DFT results

When NbO5Ta in P2/m is calculated with r2SCAN (remark: doubtful), the hole effective mass (harmonic mean over directions) is 5.545 m0.
When Ge4NiPt3Ti4 in R3m is calculated with PBEsol, the hole effective mass (harmonic mean over directions) is 0.799 m0.
When AlN4Sc2Y in R-3m is calculated with r2SCAN, the hole effective mass (harmonic mean over directions) is 0.417 m0, the Voigt–Reuss–Hill shear modulus is 133.0 GPa, the Young's modulus (Voigt–Reuss–Hill average) is 328.4 GPa, the elastic tensor component C11 is 385.9 GPa and the elastic tensor component C12 is 132.3 GPa.
When P2PtSe6Sn in C2 (under uniaxial strain of +1% in the [001] direction) is calculated with PBE, the hole effective mass (harmonic mean over directions) is 2.102 m0.
We ran PBE on cubic spinel zinc indate (remark: doubtful) and found that its hole effective mass (harmonic mean over directions) is 1.671 m0.
When ordered SrZr0.5Ti0.5O3 in I4/m ((110) in-plane biaxial strain of +1.5%) is calculated with PBEsol (remark: doubtful), the hole effective mass (harmonic mean over directions) is 2.120 m0.
We ran PW91 on Ge2O6ScTa in Fm-3m (remark: doubtful) and found that its hole effective mass (harmonic mean over directions) is 1.618 m0.
We ran PBEsol on Ga2AlPAs2 in C2 (+1.5% biaxial strain in the (001) plane) and found that its hole effective mass (harmonic mean over directions) is 0.156 m0, its E_strained − E_unstrained is 3.410 meV/atom and its direction-averaged in-plane stress σip (positive for tension) is 1.703 GPa.